Within HSE, tetragonal K$_{3}$Zn$_{2}$Cl$_{2}$F$_{5}$ (I4/mmm) is found to have a calculated E$_{g}$ of 6.04 eV.
monoclinic ZnInVCl$_{6}$ (C2) was studied in r2SCAN+U+rVV10 shifted to the HSE06 gap, where its n$_{∞}$ equals 2.04, its high-frequency dielectric constant ε$_{∞}$ equals 4.15, its RI at 589 nm equals 1.82, its birefringence Δn at long wavelengths equals 0.162, its birefringence (λ = 589 nm) equals 0.599 and its photon energy at which the direct absorption coefficient reaches 1 μm⁻¹ equals 1.76 eV.
orthorhombic Pb$_{4}$SeBr$_{6}$ (Imm2) was studied in r2SCAN+rVV10, where its selenium electric field gradient (V$_{zz}$) equals -21.2 ×10²¹ V/m² and its electric field gradient asymmetry η at the selenium nucleus equals 0.36.
Within r²SCAN, LaNi3CuZn (P2/m) is found to have an interband contribution to ε$_{2}$ at 3 eV of 11 and an interband contribution to ε$_{2}$ at 5 eV of 6.4.
Within r²SCAN, orthorhombic TiTaW$_{4}$ (Cmmm) is found to have a calculated E$_{g}$ of 0.00 eV.
Within r²SCAN, hexagonal ScZrZn$_{6}$ (P$\bar{6}$m2) is found to have a nearest-neighbour Zn–Zn distance of 2.69 Å, a minimum scandium–zinc bond distance d$_{min}$ of 2.80 Å and a minimum zirconium–zinc bond distance d$_{min}$ of 2.81 Å.
Within r²SCAN, orthorhombic La$_{5}$ScIn$_{6}$ (Immm) is found to have a scandium electric field gradient (V$_{zz}$) of -0.90 ×10²¹ V/m², an electric field gradient asymmetry η at the scandium nucleus of 0.79, an absolute value of the nuclear quadrupole coupling constant of scandium of 4.79 MHz and a max. NQR freq. (Sc) of 0.958 MHz.
Sc3ZnO (C2/m) was studied in r²SCAN, where its bulk modulus B$_{0}$ equals 83 GPa.
Within r²SCAN, orthorhombic SrPd$_{2}$P$_{4}$ (Fddd) is found to have a g(E$_{F}$) of 0.36 per eV per atom.
rhombohedral Sn$_{3}$TeS$_{8}$ (R$\bar{3}$m) was studied in r2SCAN+rVV10, where its bulk modulus B$_{0}$ equals 34 GPa.
Sr4N2ICl (R-3m) was studied in r2SCAN+rVV10 shifted to the HSE06 gap, where its n$_{∞}$ equals 2.15, its high-frequency dielectric constant ε$_{∞}$ equals 4.60, its RI at 589 nm equals 2.27, its birefringence Δn at long wavelengths equals 0.034, its birefringence (λ = 589 nm) equals 0.040 and its constringence equals 11.
Within HSE, RbIrH2Cl8 (P-1) is found to have a calculated E$_{g}$ of 1.21 eV.
Within r²SCAN, rhombohedral Li$_{5}$Zr$_{3}$S$_{8}$ (R$\bar{3}$m) is found to have a ħω_p of 2.35 eV, an rms band velocity at the Fermi level of 3.67 ×10⁵ m/s, a product of resistivity and mean free path of 34.3 ×10⁻¹⁶ Ω m², a minimum unscreened plasma frequency of 1.67 eV, a maximum plasma energy ħω_p of 2.62 eV and a product of resistivity and electron mean free path along the most favourable axis of 28.6 ×10⁻¹⁶ Ω m².
Ti2CoNiIr2Ga2 (P-4m2) was studied in r²SCAN, where its ρ × λ (worst axis) equals 15.4 ×10⁻¹⁶ Ω m².
monoclinic Ag$_{2}$Au$_{5}$Zn$_{5}$ (C2/m) was studied in r²SCAN, where its Bader volume averaged over Ag sites equals 16.0 Å³, its Bader volume averaged over Au sites equals 20.0 Å³ and its Bader volume averaged over Zn sites equals 12.3 Å³.
monoclinic BaCuNpSe$_{3}$ (P2$_{1}$/m) was studied in r2SCAN+rVV10, where its μ_Np equals 3.70 μB.